According to r2SCAN + Kubo-Greenwood on PBEsol geometries, randomly distributed Ag_Al substitutional defects in aluminium (Al) [#225] (mean over directions with stationary atoms, 5.8 defects for every 100 sites of the host lattice) has a residual resistivity of 5.4 μΩ cm and a residual resistivity per defect concentration of 0.94 μΩ cm per % of sites.
At the LDA + Kubo-Greenwood on PBEsol geometries level, randomly distributed Ti_Ta substitutional defects in elemental tantalum (Ta) [#229] (mean over directions with stationary atoms, 6.0 defects for every 100 sites of the host lattice) (remark: spin-orbit coupling, which is left out, would probably raise it) shows a residual resistivity of 3.7 μΩ cm and a residual resistivity per defect concentration of 0.62 μΩ cm per % of sites.
According to r2SCAN + Kubo-Greenwood on PBEsol geometries, randomly placed Cl atoms on Mo sites in Mo [Im-3m] (6.0 per 100 lattice sites, atoms at rest, averaged over directions) has a residual resistivity of 52.8 μΩ cm and a residual resistivity per defect concentration of 8.8 μΩ cm per % of sites.
At the PBEsol + Kubo-Greenwood level, randomly distributed Mg_Al substitutional defects in scandium trialuminide (Al$_3$Sc) [#221] (mean over directions with stationary atoms, defect-to-lattice-site ratio 12.0:100, or 16% of the aluminum positions) shows a residual resistivity of 21.8 μΩ cm and a residual resistivity per defect concentration of 1.8 μΩ cm per % of sites.
According to r2SCAN + Kubo-Greenwood on PBEsol geometries, randomly distributed Ga_Si substitutional defects in nickel monosilicide (NiSi) [#62] (mean over directions with stationary atoms, defect-to-lattice-site ratio 3.1:100, or 6% of the silicon positions) (remark: the extrapolation to zero broadening is over 20% unsure; may be somewhat high, as the method gives the perfect crystal a resistivity too) has a residual resistivity of 4.3 μΩ cm and a residual resistivity per defect concentration of 1.4 μΩ cm per % of sites.